the CrB/AlGaSb2(001) interface was studied in r2SCAN, where its interfacial energy σ equals 1.81 J/m².

Ir(111) bonded to LaInO3(001) (orthorhombic perovskite structure) was studied in r²SCAN+rVV10, where its separation between the metal and substrate slabs equals 1.74 Å.

Within r²SCAN+rVV10, CuPd(110) bonded to YVO4(100) (zircon structure) is found to have a separation between the metal and substrate slabs of 1.82 Å.

crystalline Ti3AlN4/ZrO2, interfacial oxygen 4.5 nm⁻² was studied in r2SCAN (remark: a learned potential made the glass), where its work function of the separated electrode equals 5.865 eV.